Simulation summary

We ran DFT-r2SCAN on Al3CrSc2 in P63/mmc, no. 194 and found that its Vzz at the Sc nucleus is 1.45 ×10²¹ V/m², its EFG asymmetry parameter η at the Sc site is 0.00, its magnitude of the Sc quadrupole coupling constant is 7.73 MHz, its highest Sc NQR frequency is 1.66 MHz, its Vzz at the Cr nucleus is 0.85 ×10²¹ V/m² and its EFG asymmetry parameter η at the Cr site is 0.00. When V2TaSe2S4 in P3m1, no. 156 is calculated with r2SCAN+rVV10, the Vzz at the Ta nucleus is -17.4 ×10²¹ V/m², the EFG asymmetry parameter η at the Ta site is 0.00, the magnitude of the Ta quadrupole coupling constant is 1333 MHz and the highest Ta NQR frequency is 286 MHz.